Simulation summary

Crystal & System & Theory & Remark & Surface reaction barrier from the adsorbed reactant, E_act [eV] & Apparent activation energy (TS relative to the separated reactants) [eV] & ΔE‡_rev (adsorbed products) [eV] & Energetic span of the reaction path, desorption included (largest rise from any state to a later one) [eV] \\
\hline
α-cristobalite SiO2(101) with 4.9 single silanols per nm² & reaction O-Sb(OEt)2* + H2O + H2O → O-Sb(OH)(OEt)* + EtOH + H2O (co-reactant's ligand exchange; following O-H* + Sb(OEt)3 → O-Sb(OEt)2* + EtOH; the grafted Sb is bonded to one O of the surface), 1.63 nm² cell & ωB97M-V//r2SCAN+rVV10 with a CCSD(T) cluster correction & r2SCAN+rVV10 missed its lab check on barriers & 1.01 & -0.22 & 0.23 & 1.54 \\